Calculated properties

Crystal, System, Functional, Remark, "Intrinsic coercive field from the maximum slope of the switching path, forward [MV/cm]", "Ideal coercive field from the steepest point of the switching energy profile, backward [MV/cm]"
polar Pca2₁ HfO₂ containing Y on 6.25% of cation sites together with compensating O-site vacancies on 1.56% of O sites, "(001) film, -2% biaxial strain, Hf₃₀Y₂O₆₃ SQS cell, homogeneous polarization switching via Pbcm with O crossing the cation planes", DFT-PBEsol, the same calculation in r2SCAN+rVV10 missed its lab check; real films switch at far lower fields, 21.6, 21.4
polar orthorhombic (Pca21) HfO2 with In on 6.25% of the cation sites and compensating vacancies on 1.56% of the O sites, "(001) film at -2% biaxial strain, one quasi-random Hf30In2O63 cell, uniform polarization reversal through the tetragonal structure", DFT (LDA), the same calculation in r2SCAN+rVV10 missed its lab check; real films switch at far lower fields, 15.2, 16.1
polar Pca2₁ ZrO₂ containing Ba on 6.25% of cation sites together with compensating O-site vacancies on 3.12% of O sites, "(111) film, +2% biaxial strain, Zr₃₀Ba₂O₆₂ SQS cell, homogeneous polarization switching via Pbcm with O crossing the cation planes", r²SCAN+rVV10, this method missed its lab check; the polar phase is strongly distorted; real films switch at far lower fields, 14.0, 13.9
wurtzite AlN co-doped with Sr (8.33% of cation sites) and Si (8.33% of cation sites), "fully relaxed, one Al₄₀Sr₄Si₄N₄₈ SQS, uniform switching through the layered hexagonal (P6_3/mmc) structure", r²SCAN+rVV10, this method missed its lab check; real films switch at far lower fields, 37.9, 38.5
wurtzite GaN with 33.3% Lu on the cation sublattice, "ε = -3% (biaxial), (0001) film, Ga₃₂Lu₁₆N₄₈ SQS supercell, collective wurtzite-to-wurtzite inversion via the layered-hexagonal geometry", r²SCAN+rVV10, this method missed its lab check; real films switch at far lower fields, 44.0, 46.0
polar Pca2₁ HfO₂ containing Sc on 6.25% of cation sites together with compensating O-site vacancies on 1.56% of O sites, "(001) film, +3% biaxial strain, Hf₃₀Sc₂O₆₃ SQS cell, homogeneous polarization switching via Pbcm with O crossing the cation planes", DFT (LDA), the same calculation in r2SCAN+rVV10 missed its lab check; real films switch at far lower fields, 16.8, 16.5
"La,Nb-codoped polar orthorhombic HfO₂ (Pca2₁) with 6.25% La and 6.25% Nb on the cation sites", "biaxially strained (-2%) (001) film, single Hf₂₈La₂Nb₂O₆₄ SQS, coherent polarization reversal through the tetragonal structure", r²SCAN+rVV10, this method missed its lab check; real films switch at far lower fields, 13.7, 14.8